HfO2 (space group Pca21), La on Hf's site next to Y on Hf's site, charge -1, spin 1/2, about C1 symmetry, nucleus: Hf with 7 O at 2.03 to 2.27 Å, 2.06 Å from the atom with the most spin
functional: r²SCAN on HSE06 geometries
remark: this charge is never the stable one; the electron may be partly the host's own; the isotropic part lacks core polarization
A_iso(¹⁷⁷Hf): -22.4 MHz
¹⁷⁷Hf dipolar HFC A_dip (A∥ = A_iso + 2A_dip): -0.69 MHz